Computed values

1. bare Mo(110) surface, Cl atom (in ClH2Si; bonded to Si) of the adsorbed product of the step SiH2Cl2 → SiH2Cl* + Cl*, coverage 0.89 per nm²: PBEsol ΔSCF on r2SCAN+rVV10 geometries (remark: its lab check passed, but had no case like this; the product may have lower forms) Fermi-referenced Cl 2p3/2 XPS binding energy calibrated to a single measured peak 199.28 eV